Simulation summary

crystal & space group & case & method & remark & CBM effective mass [m_e] \\
\hline
tetragonal TiZr$_3$Ba$_4$O$_{12}$ & P4/mmm & at 4 gigapascals & r2SCAN+rVV10 & - & 0.76 \\
AlGaS2Te & Pmm2 & +3% shear strain between [100] and [001] & TM & doubtful & 0.53 \\
In5GaP3As3 & Cm & - & r²SCAN & - & 0.04 \\
orthorhombic PF$_3$ (phosphorus trifluoride) & Ama2 & at 4 gigapascals & rev-vdW-DF2 & doubtful & 2.24 \\
C8H26Al2N4 & P-1 & at 4.5 GPa & vdW-DF & - & 1.36 \\
monoclinic C$_{34}$H$_{22}$S$_4$ & C2/m & at 1.5 gigapascals & r2SCAN+D3(BJ) & doubtful & 1.59 \\
monoclinic HfLi$_2$K$_2$Se$_4$ & C2/m & - & PBEsol & doubtful & 0.40 \\
orthorhombic AlGaSe$_3$ & Cmc2$_1$ & +2% uniaxial deformation along [001] & rev-vdW-DF2 & - & 0.13 \\
CsRb3Gd4O8 & R-3m & - & HSE12 & - & 0.53 \\
triclinic SnZrHf$_2$S$_8$ & P$\bar{1}$ & P$\bar{1}$ ordering & r2SCAN+D3(BJ) & doubtful & 0.52 \\
cubic Sr$_3$GeO$_5$ & P$\bar{4}$3m & - & rSCAN & - & 0.40 \\
trigonal CdPb$_2$Br$_6$ & P$\bar{3}$1m & - & GLLB-SC & - & 1.01 \\
SrSn3Ti4O12 & Amm2 & -1.5% uniaxial strain along [010] & SG4 & doubtful & 1.26 \\
orthorhombic SeO$_2$ (selenium dioxide) & Pmc2$_1$ & -2% isotropic strain within the (010) plane & GAM & - & 1.94 \\
ZrTeS4 & P2/m & - & r2SCAN+rVV10 & doubtful & 0.50 \\
rhombohedral BaLi$_4$As$_2$ & R$\bar{3}$m & - & WC & - & 0.41 \\